First-principles data

Within r²SCAN+rVV10, Na2CuP (Cmcm) (remark: without LO-TO splitting) is found to have a highest optical phonon frequency at Γ of 378 cm^-1.
β-Hg(IO3)2 was studied in r²SCAN+rVV10 (remark: without LO-TO splitting), where its highest optical phonon frequency at Γ equals 799 cm^-1.